We ran r²SCAN+U on UNp₂O₆ (Immm) and found that its mean atoms-in-molecules (AIM) basin volume for U is 16.0 Å³, its mean atoms-in-molecules (AIM) basin volume for Np is 15.6 Å³ and its mean atoms-in-molecules (AIM) basin volume for O is 12.4 Å³.
We ran r²SCAN on Zr₁₂Zn₃Al (P4/mmm) and found that its mean atoms-in-molecules (AIM) basin volume for Zr is 19.7 Å³, its mean atoms-in-molecules (AIM) basin volume for Zn is 23.0 Å³ and its mean atoms-in-molecules (AIM) basin volume for Al is 24.1 Å³.
We ran r²SCAN+U+rVV10 on CaMnI₄ (C2/m) and found that its mean atoms-in-molecules (AIM) basin volume for Ca is 14.2 Å³, its mean atoms-in-molecules (AIM) basin volume for Mn is 14.0 Å³ and its mean atoms-in-molecules (AIM) basin volume for I is 48.4 Å³.
We ran r²SCAN on Cr₃Pt₅ (Cmmm) and found that its mean atoms-in-molecules (AIM) basin volume for Cr is 9.9 Å³ and its mean atoms-in-molecules (AIM) basin volume for Pt is 17.4 Å³.
We ran r²SCAN on La₈Co₃Ir₂ (C2/m) and found that its mean atoms-in-molecules (AIM) basin volume for La is 28.9 Å³, its mean atoms-in-molecules (AIM) basin volume for Co is 26.4 Å³ and its mean atoms-in-molecules (AIM) basin volume for Ir is 35.5 Å³.
We ran r²SCAN+rVV10 on C₁₀H₁₀Cl₄OTi₂ (P2₁/c) and found that its mean atoms-in-molecules (AIM) basin volume for Ti is 8.6 Å³, its mean atoms-in-molecules (AIM) basin volume for H is 6.6 Å³, its mean atoms-in-molecules (AIM) basin volume for C is 11.0 Å³, its mean atoms-in-molecules (AIM) basin volume for O is 17.5 Å³ and its mean atoms-in-molecules (AIM) basin volume for Cl is 34.5 Å³.
When Ta₄WIr₅ (P4/mmm) is calculated with r²SCAN, the mean atoms-in-molecules (AIM) basin volume for Ta is 12.8 Å³, the mean atoms-in-molecules (AIM) basin volume for W is 13.2 Å³ and the mean atoms-in-molecules (AIM) basin volume for Ir is 18.4 Å³.
When La₂SnBi₅ (Cmmm) is calculated with r²SCAN+rVV10, the mean atoms-in-molecules (AIM) basin volume for La is 23.8 Å³, the mean atoms-in-molecules (AIM) basin volume for Sn is 30.3 Å³ and the mean atoms-in-molecules (AIM) basin volume for Bi is 32.9 Å³.